Computed values

formula; symmetry; case; functional; remark; result
C16Co2F24Se8; P-1; on the lattice of C16Co2F24S8; r²SCAN0; doubtful: the run may have ended in a false, metastable or unconverged electronic or spin state; total magnetic moment per atom 0.00 μB per atom
GaCu2Pd4Y; R-3m; -; PET-OMAD-S (machine-learned potential); without LO-TO splitting; maximum zone-center phonon frequency (no LO-TO splitting) 253 1/cm
Co7Ni2Cu; P3m1; at 12 GPa; GGA-PBEsol; -; theoretical VBM–CBM gap 0.00 eV
SmAgTe2; R-3m; -; GGA-PBEsol; -; "near-Fermi-level density of states (DOS, window half-width ≈ 0.2 eV) 3.241 states/eV per atom; Fermi-surface average of vF 0.706 10⁵ m/s; spin polarization around the Fermi energy 85.82 %; highest spin magnetic moment among all atomic sites 5.350 Bohr magnetons"
InAgTi6; Pm-3; at 1.5 GPa; HISS; -; theoretical VBM–CBM gap 0.00 eV
CoU2S5; C2/c; -; HISS; -; highest spin magnetic moment among all atomic sites 1.855 Bohr magnetons
Hf3Co2Pt2Si5; Pmm2; -; GGA-PBEsol; -; cell volume per atom 16.3 A^3/atom
CrKTeO6; P312; at 5 GPa; mTASK; -; total magnetic moment per atom 0.11 μB per atom
GeTe2; P21/c; -; MACE-MPA-0 (machine-learned potential); doubtful: it includes the strain energy of another functional's geometry; ΔEf -0.03 eV atom⁻¹
PbSrSSe; R3m; -; GGA-PBEsol; -; "wavenumber of the lowest-lying optical phonon at the Brillouin zone centre (negative if imaginary) 58.49 1/cm; orientationally averaged electronic relative permittivity εr,∞ 8.030; n∞ (orientational average) 2.834"
RhAuGeS4; Imma; -2.25% biaxial strain in the (100) plane; PET-OMat-S (machine-learned potential); -; cell volume per atom 18.6 A^3/atom
PdRuHf2P2; P-4m2; -; TPSS; -; cell volume per atom 17.7 A^3/atom